We ran HSE06 hybrid DFT on cuprite (Cu2O) (+1.5% uniaxial strain along [111]) and found that its calculated bandgap energy is 2.04 eV. When unstrained Cu2O (Pn-3m) is measured, the band gap is 2.2 eV (direct). We ran r2SCAN+SOC on Sr2BaIn [P4mm, No. 99] (on the lattice of Sr2BaAl) and found that its calculated bandgap energy is 0.00 eV. We ran HLE17 on InGa3As4 [R3m, No. 160] (remark: doubtful: the gap is so narrow that the bands may be crossed or inverted) and found that its calculated bandgap energy is 0.04 eV. Measurements on In0.25Ga0.75As (alloy, F-43m) find a band gap of 1.18 eV (film, strained on GaAs, optical measurement). When TaNiRhZn [I-4m2, No. 119] is calculated with LDA (VWN), the calculated bandgap energy is 0.00 eV. We ran PBEsol+DMFT on Fe3Ge [Pm-3m] and found that its calculated bandgap energy is 0.00 eV. We ran rVV10 on Ga4Al2P3As3 [P-4m2, No. 115] and found that its calculated bandgap energy is 1.23 eV. We ran DFT (PBEsol) on TaNb3Ti2C3 [P3m1] and found that its calculated bandgap energy is 0.00 eV. We ran r2SCAN meta-GGA on Zr2N2O [I4/mmm] and found that its calculated bandgap energy is 2.04 eV. When KBiO2 [C2/c, No. 15] (+3% biaxial strain in the (010) plane, other dimensions held) is calculated with DFT-LDA, the calculated bandgap energy is 1.75 eV. We ran HSE03 on La4Ga2O [I4/mmm] and found that its calculated bandgap energy is 0.00 eV. When CaZnSi2 [R-3m, No. 166] (on the lattice of CaZnGa2) is calculated with HSE06 hybrid DFT, the calculated bandgap energy is 0.00 eV. We ran HISS on RhPtNiAl3 [P3m1, No. 156] (-4.5% biaxial strain in the (0001) plane) and found that its calculated bandgap energy is 0.00 eV. When Ta3Nb5Mo4 [I4/mmm, No. 139] is calculated with DFT (PBEsol), the calculated bandgap energy is 0.00 eV. When AgCu2SbTe4 [I-42m, No. 121] (on the lattice of AgCu2AsTe4) is calculated with DFT (PBEsol), the calculated bandgap energy is 0.00 eV. We ran HSE06 hybrid DFT on Nb10GaGe [C2/m] and found that its calculated bandgap energy is 0.00 eV. We ran CAM-B3LYP on Mg2TiO4 [C2/m, No. 12] and found that its calculated bandgap energy is 7.50 eV.